[MACE-MPA-0 (machine-learned potential)] rhombohedral AlB₃As₄ (R3m, rhombohedral), ε_[11̄00] = +1%, uniaxial: strain energy = 0.579 meV atom⁻¹, σ (uniaxial, tension positive) = 1.179 GPa
[PET-MAD-S 1.6 (machine-learned potential)] tetragonal CdSiN₂ (I4̄2d, tetragonal), biaxially strained by -2.4% in the (001) plane: strain energy = 10.46 meV atom⁻¹, average in-plane normal stress (+ tensile, − compressive) = -5.960 GPa
[PBEsol] tetragonal InVO₄ (I4₁/a, tetragonal), [100], [001] shear strain component = +1.5%: strain energy = 0.216 meV atom⁻¹, stress in shear = 0.450 GPa
[LDA] rhombohedral Zr₄N₃ (R3m, rhombohedral), biaxially strained by -1.6% in the (0001) plane: strain energy = 9.273 meV atom⁻¹, average in-plane normal stress (+ tensile, − compressive) = -7.621 GPa
[GFN1-xTB (tight binding)] monoclinic B₅N₃As₂ (Cm, monoclinic), biaxially strained by +1% in the (001) plane: strain energy = 2.829 meV atom⁻¹, average in-plane normal stress (+ tensile, − compressive) = 5.163 GPa
[PBEsol] hexagonal NbMoIr₆ (P6̄m2, hexagonal), ε_[11̄00] = +1.6%, uniaxial: strain energy = 6.026 meV atom⁻¹, σ (uniaxial, tension positive) = 8.379 GPa
[PBEsol+D3(BJ)+SOC] monoclinic Na₅NpO₆ (C2/m, monoclinic), biaxially strained by +2.25% in the (100) plane: strain energy = 4.951 meV atom⁻¹, average in-plane normal stress (+ tensile, − compressive) = 2.783 GPa
[LDA] trigonal PbGeSeO₆ (P312, trigonal), ε_[0001] = +1.5%, uniaxial: strain energy = 0.890 meV atom⁻¹, σ (uniaxial, tension positive) = 1.831 GPa
[r2SCAN] Pb5SSe4 (C2/m), +2% biaxial strain in the (001) plane, other dimensions held: strain energy = 8.709 meV atom⁻¹, average in-plane normal stress (+ tensile, − compressive) = 2.345 GPa
[MACE-MPA-0 (machine-learned potential)] A15 Ti3Ir (Pm-3n), +0.75% uniaxial strain along [110]: strain energy = 0.259 meV atom⁻¹, σ (uniaxial, tension positive) = 0.714 GPa
[r2SCAN] Sc4Au3Cu (P4/mmm), +0.75% biaxial strain in the (001) plane (remark: doubtful): strain energy = 0.956 meV atom⁻¹
[rigid-ion Morse (force field)] titanite-type CaGe2O5 (C2/c), +3.6% shear strain between [100] and [010]: strain energy = 2.769 meV atom⁻¹, stress in shear = 2.070 GPa